O vacancy with 2 N in place of 2 O beside it near the interface of HfO2 on Si(001), a-HfO2 region, 0.3 Å from interface 1 (top face of Si(001) facing HfO2)
functional: r2SCAN meta-GGA
remark: one site in one model; the defect moves or rebonds away from this site; a nearby site is lower; includes a wider rearrangement of the stack; not checked against measurements
energy of the passivation reaction with N2 and O2 molecules as atom reservoirs, Fermi level at the mid-gap of Si, exothermic < 0: 4.31 eV

O vacancy with 2 N in place of 2 O beside it near the interface of amorphous Al2O3 on β-Ga2O3(-201), a-Al2O3 side of interface 1, d = 1.1 Å
functional: r2SCAN meta-GGA
remark: one site in one model; a lower structure may be missing; involves a charge at which two N have bonded as N2 or its anion; the defect moves or rebonds away from this site; includes a wider rearrangement of the stack; not checked against measurements
passivation reaction energy (negative if exothermic) exchanging atoms with N2 molecules and O2 molecules (Fermi level at mid-gap of β-Ga2O3): 5.73 eV